First-principles data

Cu<sub>3</sub>Li [#221] | OFR2 | enthalpy of formation: -0.01 eV atom⁻¹
trigonal Ti₂SiCrC₄ [P3m1, #156], with the lattice vectors of Ti₂SiMoC₄ | DFT-LDA | calculated band gap: 0.00 eV
6R-tantalum diselenide, [11-20] axis strained by +1%, remaining dimensions unchanged | rev-vdW-DF2 | electronic density of states near the Fermi level (within about 0.2 eV): 0.633 states/eV per atom
Sn<sub>2</sub>Al<sub>4</sub>PtSc<sub>2</sub> [#139] | r2SCAN meta-GGA | density ρ: 5.892 g/cc | average nearest-neighbor distance ⟨d<sub>NN</sub>⟩: 2.696 Å | a: 4.279 Å | c-axis length: 19.40 Å | average nearest-neighbor distance at the 9-coordinate Sn site: 2.966 Å
Ru<sub>6</sub>TaHf<sub>2</sub>Sc<sub>3</sub> [#65] | HSE06 hybrid DFT | average volume per atom: 16.3 A^3/atom
MnCo2Al [Fm-3m], +1.6% biaxial strain in the (110) plane | PBEsol+DMFT | calculated band gap: 0.00 eV
Pd<sub>7</sub>W [#139], under an applied pressure of 3 GPa | r2SCAN meta-GGA | a: 3.914 Å | c-axis length: 15.42 Å | density ρ: 13.06 g/cc | average nearest-neighbor distance ⟨d<sub>NN</sub>⟩: 2.712 Å | shortest Pd–X distance (X in the first shell): 2.694 Å | first-shell Pd bond distance (max.): 2.824 Å
Hg<sub>3</sub>Ti<sub>9</sub>CN<sub>2</sub> [#164] | MACE-MPA-0 (machine-learned potential) (remark: without LO-TO splitting) | maximum zone-center phonon frequency (no LO-TO splitting): 512 1/cm
In<sub>2</sub>Au<sub>3</sub> [#70] | rSCAN (remark: doubtful: it includes the strain energy of another functional's geometry) | enthalpy of formation: -0.13 eV atom⁻¹
rhombohedral intermetallic Y₄Pd₂ZnGa [R-3m, #166], with the lattice vectors of Y₄Cu₂ZnGa | DFT (PBEsol) | bulk elastic modulus: 90 GPa
In<sub>3</sub>N<sub>2</sub>As [#119] | HSE06 hybrid DFT | calculated band gap: 0.00 eV
Ir2CuAl4 [R-3m] | PET-OMAD-S (machine-learned potential) (remark: without LO-TO splitting) | maximum zone-center phonon frequency (no LO-TO splitting): 359 1/cm
AlCoFe<sub>6</sub> [#123] | SevenNet-l3i5 (machine-learned potential) | enthalpy of formation: -0.17 eV atom⁻¹
Fe<sub>2</sub>As<sub>2</sub>TeSe [#2] | HSE06 hybrid DFT | calculated band gap: 1.51 eV
HgBa<sub>2</sub>S<sub>3</sub> [#62] | HISS | calculated band gap: 2.71 eV
Co<sub>2</sub>V [#71], at the lattice parameters of VPt<sub>2</sub> | r2SCAN meta-GGA (remark: doubtful) | electronic density of states near the Fermi level (within about 0.2 eV): 0.922 states/eV per atom | average band velocity magnitude at E<sub>F</sub>: 3.000 10⁵ m/s | spin polarization ratio near the Fermi energy: -33.49 % | Hill-averaged shear modulus G<sub>H</sub>: 52.77 GPa | VRH-averaged elastic modulus E: 111.2 GPa | largest atomic spin magnetic moment: 1.868 μB
GaIn<sub>3</sub>Se<sub>4</sub> [#160], under biaxial strain of +2% in the (0001) plane | HSE06+D3 | calculated lowest direct bandgap: 0.842 eV | E(ε) − E(0): 5.689 meV atom⁻¹ | average of the two in-plane principal stresses (tension taken as positive): 1.670 GPa
C10F8 [P21/c], +2.4% uniaxial strain along [010], other dimensions held | HSE06+D3(BJ) (remark: doubtful) | m<sub>e</sub>*: 9.05 m₀
Ge<sub>4</sub>SeTe<sub>3</sub> [#8] | DFT (PBEsol) | lowest zone-center optical phonon frequency (negative if imaginary): 55.93 1/cm
ReCaF<sub>6</sub> [#166] | SevenNet-0 (machine-learned potential) | enthalpy of formation: -2.60 eV atom⁻¹
VCrB2 [Amm2] | r2SCAN meta-GGA | density ρ: 6.019 g/cc | average nearest-neighbor distance ⟨d<sub>NN</sub>⟩: 1.981 Å | a: 2.927 Å | length of lattice vector b: 2.973 Å | c-axis length: 7.896 Å | average nearest-neighbor distance at the 7-coordinate Cr site: 2.212 Å
MoMgN<sub>2</sub> [#166], at the lattice parameters of MgTiN<sub>2</sub> | DFT (PBEsol) | bulk elastic modulus: 250 GPa
GaAl [#166], ε<sub>biax</sub> = -1.5% in the (0001) plane, all other strains zero | OFR2 | electronic density of states near the Fermi level (within about 0.2 eV): 0.384 states/eV per atom | average band velocity magnitude at E<sub>F</sub>: 14.19 10⁵ m/s | E(ε) − E(0): 5.810 meV atom⁻¹ | average of the two in-plane principal stresses (tension taken as positive): -2.991 GPa
NbMg<sub>3</sub>O<sub>4</sub> [#65] | HSE06 hybrid DFT (remark: doubtful: a missing or small moment may come from starting with too little spin, or none) | calculated band gap: 0.00 eV